Calculated properties

* MgIn2Sn in Cmmm: PET-OMat-S (machine-learned potential) (remark: doubtful: the cell and its end members may not have kept one structure) energy of mixing from In3Sn and Mg3Sn in the Cmmm structure -22.15 meV/atom